DFT results

Crystal, Symmetry, Case, Functional, Calculated smallest valence-to-conduction band gap at the same k-point [eV], experiment
Mo2SSe2Te, P3m1, at 8 gigapascals, PBE0, 2.245, -
AlB5N6, Amm2, -, rev-vdW-DF2, 2.870, -
Bi2Se3 (bismuth selenide), -, atomically thin sheet, RPBE, 1.285, -
Ga3In2AsN4, P1, -, HSE06@PBE, 1.123, -
HfZrO4, Pc, "-1.5% biaxial strain in the (001) plane, other dimensions held", HSE06@PBE, 6.242, -
chalcopyrite beryllium silicon nitride, -, uniaxial strain ε = +0.8% along [001], mBJ, 5.138, -
ordered Sc0.6In0.4N, R-3m, "uniaxial ε_[0001] = +2%, ε_⊥ = 0", DFT-PBEsol, 1.090, -
monoclinic silver carbonate, -, uniaxial strain ε = -0.8% along [010], GW (G₀W₀@PBE), 2.519, -
akimotoite (magnesium metasilicate), -, "uniaxial ε_[0001] = +2%, ε_⊥ = 0", HSE06@PBE, 7.881, "unstrained MgSiO3 (enstatite, Pbca): band gap = 8.8 eV (300 K, normal-incidence specular reflectance)"
BiCdSrF, P4/nmm, -, HSE06@PBE, 1.119, -
VNb2TaO10, Pm, -, DFT-HSE06, 3.324, -
MgTiO3 (magnesium titanate), P4mm, -, DFT-HSE06, 4.940, MgTiO3 (R-3): band gap = 3.7 eV (298 K)